First-principles data

Crystal	Space group	System	Method	Remark	Isotropic hyperfine constant a(²⁹Si) [MHz]	Axial spin-dipolar term b of the ²⁹Si A-tensor (A∥ = a_iso + 2b) [MHz]
beta-Si3N4	P63/m	Ti on Si's site next to a vacancy of N, charge 0, spin 1/2, on the N site with 3 Si at a mean 1.73 Å, about Cs symmetry, nucleus: Si with 4 N at 1.71 to 1.74 Å, 3.17 Å from the atom with the most spin, mean of 2 alike	PBEsol on HSE06 geometries	the isotropic part lacks core polarization	-9.33	-0.36
diamond cubic silicon	#227	C substitutional adjacent to H at an interstitial site, charge 0, spin 1/2, about C3v symmetry, nucleus: Si with 1 H at 2.14 Å and 3 Si at 2.31 Å, with the most spin	HSE06	the isotropic part lacks core polarization	-119	-62.2
zinc-blende SiGe	-	substitutional P impurity at the Ge site adjacent to a vacancy on the Si sublattice, an ordered alloy, charge -1, spin 1, about C3v symmetry, nucleus: Si with 4 Ge at 2.40 to 2.43 Å, 2.43 Å from the atom with the most spin, mean of 6 alike	PBEsol on HSE06 geometries	the ground state is unsure; the isotropic part lacks core polarization	-13.5	-2.87
4H-silicon carbide	-	substitutional As impurity at the Si site adjacent to a vacancy on the C sublattice, 4H polytype, charge +2, spin 1/2, on the hexagonal site of C and the hexagonal site of Si, about C3v symmetry, nucleus: Si with 4 C at 1.88 to 1.91 Å, 6.16 Å from the atom with the most spin, mean of 3 alike	r2SCAN on HSE06 geometries	the isotropic part lacks core polarization	-10.8	-1.03
α-quartz silica	-	substitutional Zn impurity at the Si site, charge -1, spin 1/2, about C2 symmetry, nucleus: Si with 4 O at 1.59 to 1.63 Å, 1.59 Å from the atom with the most spin, mean of 2 alike	DD-PBE0 on HSE06 geometries	the isotropic part lacks core polarization	9.69	-0.77
sinoite (disilicon dinitride oxide)	-	O-on-N antisite defect adjacent to a vacancy on the Si sublattice, charge -2, spin 1/2, about C1 symmetry, nucleus: Si with 3 N at 1.64 to 1.77 Å and 1 O at 1.65 Å, 3.08 Å from the atom with the most spin	r2SCAN on HSE06 geometries	the isotropic part lacks core polarization	11.8	0.57